First-principles data

CSi3Sn2 [Imm2] | DFT-HSE06 (remark: without LO-TO splitting) | maximum zone-center phonon frequency (no LO-TO splitting): 542 cm⁻¹